Calculated properties

1. Cu4OCl2 (I4/mmm), at 3 GPa: GGA-PBEsol cell volume per atom 13.8 Å3/atom
2. Mo2Ru2CN3 (P3m1): GGA-PBE average DOS within approximately ±0.2 eV of the Fermi level 0.835 states/eV per atom